DFT results

formula & space group & case & theory & remark & result \\
\hline
Ti3WGe4Si4 & P2 & Nb substituting for Ti (next to 6 Ge, 4 Si, 2 Ti and 2 W), 1 in 6 & DFT (r2SCAN) & - & substitution energy E$_{sub}$ 0.38 eV \\
(010)-oriented ordered Cd$_{0.5}$Zn$_{0.5}$S surface & Pmc2$_{1}$, orthorhombic & d$_{slab}$ = 13.8 Å & BEEF-vdW & doubtful: it includes the strain energy of another functional's geometry & surface energy γ 0.44 J/m² \\
ordered CoNiGe$_{1.5}$Si$_{2.5}$ & Cm, monoclinic & - & DFT (r2SCAN) & - & a-axis length 12.81 Å; unit cell dimension b 3.842 Å; cell length c 6.668 Å; lattice parameter β (conventional cell) 99.95 ° \\
ordered Ta$_{0.25}$Nb$_{0.75}$NO & Cm, monoclinic & - & MACE-MPA-0 (machine-learned potential) & - & VRH shear modulus G 56.93 GPa; E$_{VRH}$ 155.4 GPa; ω$_{max}$(Γ) of the simulation cell 880.6 cm^-1; mixing enthalpy with respect to C2/m TaNO and C2/m NbNO -2.497 meV per atom; ν$_{H}$ 0.365; v$_{L}$ (polycrystal) 6.852 km/s \\